rhombohedral RbWF$_6$ (No. 148) (at the lattice parameters of RbCrF$_6$) was studied in GGA-PBEsol (remark: without LO-TO splitting), where its highest phonon wavenumber at q = 0 (without LO–TO splitting) equals 681 cm^-1.
cubic CaLaAg$_2$ (No. 225) was studied in PET-OMAD-S (machine-learned potential) (remark: without LO-TO splitting), where its highest phonon wavenumber at q = 0 (without LO–TO splitting) equals 161 cm^-1.
rhombohedral Hg$_2$Zn$_3$S$_4$Se (No. 160) was studied in Stillinger-Weber (force field) (remark: without LO-TO splitting), where its highest phonon wavenumber at q = 0 (without LO–TO splitting) equals 453 cm^-1.
Within LDA+SOC, monoclinic Mg$_3$BiClI$_2$ (No. 6) (remark: without LO-TO splitting) is found to have a highest phonon wavenumber at q = 0 (without LO–TO splitting) of 292 cm^-1.
trigonal Pd$_2$Fe$_7$ (No. 162) (at the lattice parameters of Co$_2$Fe$_7$) was studied in r²SCAN (remark: doubtful: the cells may be in different spin or electronic states, so their differences needn't come from the stated change; without LO-TO splitting), where its highest phonon wavenumber at q = 0 (without LO–TO splitting) equals 444 cm^-1.
Within GGA-PBEsol, hexagonal LaAgCuAl$_3$ (No. 187) (remark: without LO-TO splitting) is found to have a highest phonon wavenumber at q = 0 (without LO–TO splitting) of 401 cm^-1.
NiCu2 (I4/mmm) (-1.6% uniaxial strain along [110]) was studied in GGA-PBEsol (remark: without LO-TO splitting), where its highest phonon wavenumber at q = 0 (without LO–TO splitting) equals 261 cm^-1.
Within SevenNet-l3i5 (machine-learned potential), hexagonal C2InSc4Si (P-6m2) (remark: without LO-TO splitting) is found to have a highest phonon wavenumber at q = 0 (without LO–TO splitting) of 545 cm^-1.